Computed values

| Crystal | Space group | System | Functional | Remark | Result |
|---|---|---|---|---|---|
| bare Cu(111) | - | pentakis(dimethylamido)tantalum adsorbed, 0.88 nm² cell | r2SCAN+rVV10 | crowded by its periodic images | shortest distance from the molecule's H to the surface's Cu 2.33 angstrom; net Bader charge of the adsorbed molecule 0.00 e |
| AlRu | Pm-3m | freestanding 1.9-nm-thick (110)-oriented thin film, 9 layers of atoms, upper face decorated with ordered hydrogen adatoms (7.9 nm⁻²), J ∥ [1-10], T = 300 K | PBEsol on rescaled r2SCAN geometries | not checked against measurements; a slightly lower magnetic state may exist | ballistic conductance per width G/W at -0.2 eV relative to the Fermi level 22.9 G₀/nm; ballistic conductance per width G/W at -0.1 eV relative to the Fermi level 22.0 G₀/nm; ballistic conductance per width G/W at +0.1 eV relative to the Fermi level 18.3 G₀/nm; ballistic conductance per width G/W at +0.2 eV relative to the Fermi level 16.2 G₀/nm |
| clean NiSi(010) (Pnma setting, b the shortest axis) | - | surface Ni atom (bonded to H and 5 Si, and to Si of the adsorbate; 0.2 Å above the adsorbate-free surface's top heavy atom) beside intact adsorbed SiH3, adsorbed at a surface density of 0.89 × 10¹⁴ per cm² | r2SCAN+rVV10 | the thin slab distorts; the surface is metastable, as it has a lower form; at best metastable, as a reacted form is lower | Ni-H bond distance 1.60 angstrom; d_min(Ni–Si) 2.31 angstrom; maximum bond distance r_max(Ni–Si) 2.65 angstrom; length of the Ni-Si bond to the adsorbed species 2.31 angstrom |
| a (111) superlattice of perovskite SrTiO3 and CaTiO3 | - | 1 and 1 cation planes in turn, stress-free, space group Pmn21, pseudocubic axes a ≤ b ≤ c, single domain at 0 K and fixed strain | LDA | the same calculation in r2SCAN+rVV10 missed its lab check; functionals disagree over twofold along one direction; the cell is polar, so this may be a frozen ferroelectric's response; omits the quantum motion that keeps real SrTiO3 non-polar | lowest principal static dielectric constant 128; second-largest eigenvalue of the total (electronic + ionic) dielectric tensor 215; highest principal value of the static permittivity tensor 240 |
| low-cristobalite SiO₂(101) (single-silanol coverage: 4.9 nm⁻²) | - | band of the symmetric Si-O stretch of O bonded to two Si (mixed with the symmetric Si-C stretch of CH3 bonded to Si; rock of CH3 bonded to Si; one mode per cell) at the reacting site after the step O-H* + SiMe2(NMe2)2 → O-SiMe2(NMe2)* + HNMe2, A_cell = 1.6 nm² | rev-vdW-DF2 | such values missed their lab check in r2SCAN+rVV10; the product may have lower forms; less sure, as it couples to atoms that were held | harmonic frequency ω 706 1/cm |
| organosilicate glass (SiCOH) with one methyl group to each Si (modelled as Si22C22O33H66) | - | reaction Si-O + HF → Si-F + H-O of one molecule with one Si-O bond, at one 1.64 Å bond picked for a low transition state, with the attacked Si bonded to 2 O and 2 C, and the leaving O to 2 Si at an angle of 137° to the bond | PBE0-D3(BJ) on r2SCAN+rVV10 geometries | the glass is a bond-switching model | calculated zone-center band gap of the bare supercell before adding the molecule 7.65 eV; calculated cell bandgap at the Γ point with the molecule adjacent, prior to reaction 7.92 eV; calculated Eg (supercell, Γ, product state) 7.92 eV |
| 4H-CSi | - | nitrogen–oxygen complex (N_C–Oᵢ), lowest-energy structure taken separately for each charge | HSE06 | not checked against measurements | relaxation volume in charge state +1 with the Fermi level at the valence band maximum 6.8 Å³; charge-state +1 relaxation volume, Fermi level pinned to the conduction band edge 7.1 Å³; slope of defect formation energy vs. (001) biaxial tensile strain, charge state +1, Fermi level at VBM -324 meV/%; rate of change of the formation energy with uniaxial-stress tensile strain along [100], q = +1, Fermi energy at the valence band edge, lowest value over orientations -199 meV/%; upper limit over orientations of the formation energy vs. tensile strain slope, uniaxial stress along [100], charge +1, Fermi energy at the valence band edge 14 meV/% |
| non-crystalline InGaZnO₄ | - | O atom (bonded to 1 In, 1 Ga and 1 Zn; 3.75 Å from the defect) at interstitial H (charge +1; as a hydroxyl; nearest metals Ga at 2.5 Å, Zn at 2.5 Å, Zn at 2.5 Å, Zn at 2.6 Å and Ga at 3.0 Å) | HSE06 on r2SCAN geometries | such values missed their lab check; a learned potential made the glass | ¹⁷O quadrupole coupling constant (C_Q) -2.83 MHz |
| amorphous In-Ga-Zn oxide (In:Ga:Zn = 3:1:2) | - | In atom (bonded to 5 O; 2.92 Å from the defect) at an O vacancy (charge 0; the missing O was bonded to 3 In and 1 Zn; nearest metals Zn at 1.6 Å, In at 1.9 Å, In at 2.5 Å, In at 2.9 Å and In at 3.1 Å) | r2SCAN | such values missed their lab check, which had only other elements; a learned potential made the glass; it may ionize in a larger cell | ¹¹⁵In quadrupole coupling C_Q (eQV_zz/h) 279 MHz; electric field gradient asymmetry parameter 0.61 |
| TiAl | P4/mmm | H trapped at a vacancy of Ti | RPBE on rescaled r2SCAN geometries | not checked against measurements; run without spin, though r2SCAN would give the crystal moments | common logarithm of the vacancy content per matrix atom that puts half of the H in H–vacancy complexes at 100 °C -3.7; common logarithm of the vacancy content per matrix atom that puts half of the H in H–vacancy complexes at 400 °C -2.5; common logarithm of the vacancy content per matrix atom that puts half of the H in H–vacancy complexes at 800 °C -1.9 |
| *CH₃C(C)CH → *CH₃CC + *CH on the Al-terminated (110) facet of Al₃Ti | - | - | harmonic transition-state theory on RPBE//rev-vdW-DF2 | - | log10 of the forward rate coefficient in s⁻¹ at 200 °C -3.7; log10 of the forward rate coefficient in s⁻¹ at 300 °C -0.8; log10 of the forward rate coefficient in s⁻¹ at 400 °C 1.2; 300 °C reverse rate constant per site at unit coverages, log10(k/s⁻¹) 6.6 |
| wurtzite ZnO containing 33.3 at.% magnesium relative to total cations | - | zero stress, one Zn₃₂Mg₁₆O₄₈ special quasirandom structure (SQS), single-domain | r2SCAN+rVV10 | not checked against measurements | stiffness matrix element C11 208 GPa; stiffness matrix element C12 124 GPa; stiffness matrix element C13 110 GPa; stiffness matrix element C33 197 GPa; stiffness matrix element C44 43 GPa |
| amorphous Si3N4 with 4.3 NH2 and 4.3 NH per nm² | - | benzenethiol adsorbed, 1.16 nm² cell, gas at 10 Pa | transition-state theory on optB88-vdW//r2SCAN+rVV10 | not checked against measurements; one patch of a glass that a learned potential made; the slab has a lower form | log10 of the equilibrium fractional coverage of the molecular (non-dissociated) precursor state at 250 °C, ignoring its reactions -5.2 |
| the reaction Rh(CH2CHCH2)3(g) + 51/4 O2(g) → Rh(s) + 9 CO2(g) + 15/2 H2O(g) | - | - | r2SCAN+rVV10//rev-vdW-DF2 | this method missed its lab check, putting depositions too far uphill | reaction energy without zero-point or thermal corrections -53.91 eV; reaction free energy ΔG(T = 200 °C, pi = 1 bar for each gas) -55.12 eV; reaction free energy ΔG(T = 300 °C, pi = 1 bar for each gas) -55.45 eV; reaction free energy ΔG(T = 400 °C, pi = 1 bar for each gas) -55.78 eV |
| RbAu4In6 | P-6m2 | r2SCAN structure | r2SCAN+SOC + Boltzmann transport with a constant mean free path | the same calculation in r2SCAN missed its lab check | weak-field ordinary Hall coefficient at 295 K with the magnetic field along the a axis 1.95 ×10⁻¹⁰ m³/C; low-field ordinary Hall coefficient RH at 295 K for B ∥ c 6.47 ×10⁻¹⁰ m³/C; orientation-averaged normal Hall coefficient at 295 K (low field, negative for n-type conduction) 3.46 ×10⁻¹⁰ m³/C |
| gas-phase reaction CH3F → CH3 + F | - | - | r2SCAN-D4//PBE0-D3(BJ) | - | bond dissociation enthalpy at 298 K 441.7 kJ/mol |
| gas-phase reaction RuO4 + SiF(OSiH3)3 → RuO3(OSi(OSiH3)3)F | - | second reactant: a molecular model of a fluoride; surface modeled: silica | ωB97X-D3(BJ) | a species has a lower, rearranged form | entropy of reaction at 298 K and 1 bar -153.6 J/(mol K); ΣZPE(products) − ΣZPE(reactants) 2.4 kJ/mol |
| wurtzite AlN containing 8.33 at.% gadolinium relative to total cations | - | +1% biaxially strained (0001) film, disorder represented by a single Al₄₄Gd₄N₄₈ SQS, concerted polarization flip through the flat-layered hexagonal structure | r2SCAN+rVV10 | - | ferroelectric polarization Ps along c, half of the total reversal 2P_s 122.4 μC/cm2; average displacement of the anions with respect to the cations 1.129 angstrom; effective charge per anion over the polarisation reversal path -3.00 e |
| hydrogenated a-SiCN containing 21 atom % H (Si₄₆N₃₂C₂₆H₂₈ supercell) | - | one He atom | rev-vdW-DF2 on r2SCAN+rVV10 geometries | not checked against measurements; the glass is a bond-switching model | solution energy E_sol at the lowest-energy site (gas-phase reference, negative = bound, median over 5 simulation cells) -0.03 eV |
| w-AlN | - | nitrogen-site arsenic, charge state +2, 2 unpaired electrons | r2SCAN | rough, as its electronic state depends on the k-points | distance of the arsenic atom from its nominal lattice position 0.20 angstrom |
| Si₃Ge (space group P-4m2) in which As replaces 3.12% of the Ge atoms (3.8×10²⁰ cm⁻³) | - | ordered alloy, periodic dopants in charge state q = 0, undoped lattice parameters from r2SCAN, w/o SOC | HSE06 on r2SCAN geometries | not checked against measurements | band velocity at the Fermi surface normalized to the undoped band's (corrected for the dopant array's band folding) 1.02; spectral weight of the unfolded band at the Fermi surface 90 %; As-derived fraction of the band at the Fermi level EF 5.2 %; percentage contribution of the replaced atom to the undoped band at the Fermi level 1.3 % |
| single gas-phase pair of neutral Rb and Sb atoms | - | most stable electronic state found within the spin-unrestricted approach | scalar-relativistic r2SCAN | - | number of excess majority-spin electrons at a distance of 0.7 Å 0.00; number of excess majority-spin electrons at a distance of 0.8 Å 0.00; number of excess majority-spin electrons at a distance of 0.9 Å 0.00; number of excess majority-spin electrons at a distance of 1 Å 0.00; number of excess majority-spin electrons at a distance of 1.1 Å 0.00; number of excess majority-spin electrons at a distance of 1.2 Å 0.00 |
| freestanding (110)-oriented cubic fluorite CeO₂ (Fm-3m) film 8 cation layers thick | - | adsorbate density 2 HF/42 Å² on each face | r2SCAN+rVV10 | not checked against measurements; sensitive to the arrangement of H | average bond length d of H₂O with 1 cation neighbor on the lower-vacuum-level side 2.53 angstrom; mean QTAIM charge of H₂O bonded to 1 cation at the surface with the lower vacuum energy level 0.03 e |
| gas-phase dissociative electron attachment e⁻ + SnMeF → SnMe + F⁻ | - | - | B2GP-PLYP-D3(BJ)//ωB97X-D3(BJ) | not checked against measurements | thermodynamic threshold (T = 0 K) 1.71 eV |
| wurtzite GaN co-doped with Be (16.7% of cation sites) and Sn (16.7% of cation sites) | - | zero stress, one Ga₃₂Be₈Sn₈N₄₈ special quasirandom structure (SQS), single-domain | HSE06 | not checked against measurements | piezoelectric stress constant e33 0.84 C/m2; piezoelectric stress constant e31 -0.40 C/m2; piezoelectric stress constant e15 -0.25 C/m2; piezoelectric stress constant e31,f of a clamped thin film -0.63 C/m2 |
| amorphous indium zinc oxide with an atomic In:Zn ratio of 1:3 | - | Zn atom (neighbours O at 1.91, 1.94, 2.01 and 2.06 Å; nearest metal Zn at 2.66 Å), melt-quench model no. 3, without defects | HSE06 ΔSCF on r2SCAN geometries | not checked against measurements; a learned potential made the glass | Zn 2p XPS binding energy shift vs. the mean over Zn atoms in the defect-free film -0.42 eV |
| stack of α-In2Se3-type In2S3 (fourfold side up), α-In2Se3-type In2S3 (fourfold side down) and α-In2Se3-type In2S3 (fourfold side down) (bottom to top) in AcBbA BaAcB AbBcA stacking | - | registry given bottom first, anions in caps | HSE06 on r2SCAN+rVV10 geometries | not checked against measurements; rough, as the gap is nearly or fully closed | layer 2 character of the conduction-band minimum (bottom layer = 1) 48 %; layer 3 character of the conduction-band minimum (bottom layer = 1) 2 % |
| H₂O adsorbed on the clean In₀.₅Ga₀.₅As(110) surface | - | adsorbed without dissociation, 0.69/nm² | r2SCAN+rVV10 | the alloy is an ordered stand-in | deformation energy of the substrate 0.15 eV; ΔE_def of the adsorbate 0.01 eV; interaction energy between the distorted adsorbate and distorted surface -1.08 eV; ΔEc,nl on adsorption (nonlocal dispersion term) -0.11 eV; ZPE change on adsorption 0.09 eV; harmonic wavenumber of the highest-frequency adsorbate mode 3643 1/cm |
| otherwise H-terminated Si(110) | - | band of the bend of SiH bonded to three Si (mixed with the bend of SiH bonded to Ge and two Si; 2 modes per cell) at the reacting site after the step SiH2Cl2(g) → SiHCl2* + H* (at two bonded surface atoms (bare Ge and bare Ge)), A_cell = 1.3 nm² | r2SCAN+rVV10 | the product may have lower forms | ω_harm (intensity-weighted mean) 637 1/cm; ω_harm (D in place of H) 477 1/cm |
| 5-layer stack of MoS2 in AbA BaB CbC BaB AbA stacking | - | registry given bottom first, anions in caps | LDA | not checked against measurements | valence band edge Ev relative to the vacuum above the top surface -5.453 eV; conduction-band minimum (CBM) measured from the upper-surface vacuum level -4.641 eV |
| wurtzite Al0.75Sc0.25N with Zr on 6.25% of the cation sites and compensating vacancies on 2.08% of the cation sites | - | (0001) film at -1% biaxial strain, one quasi-random Al32Sc12Zr3N48 cell | r2SCAN | not checked against measurements | longitudinal bulk acoustic wave velocity along the c axis, open circuit 8.84 km/s |
| gaseous SiH3(NMe2) | - | name: (dimethylamino)silane | binary-encounter-Bethe (BEB) theory on Hartree-Fock orbitals with an ωB97M-V threshold | not checked against measurements | Maxwellian electron-impact ionization rate coefficient at Te = 2 eV 3.5e-16 m³/s; Maxwellian electron-impact ionization rate coefficient at Te = 3 eV 2.5e-15 m³/s; Maxwellian electron-impact ionization rate coefficient at Te = 5 eV 1.6e-14 m³/s; Maxwellian electron-impact ionization rate coefficient at Te = 10 eV 8.2e-14 m³/s |